First-principles data

Cu2O(SeO4) in C2/c
functional: r²SCAN+U
mean Bader charge on copper atoms: 1.27 e
mean Bader charge on selenium atoms: 2.99 e
mean Bader charge on oxygen atoms: -1.11 e

LaAu4In5 in C2/m
functional: r²SCAN
Im ε_inter at ħω = 3 eV: 11
Im ε_inter at ħω = 5 eV: 4.4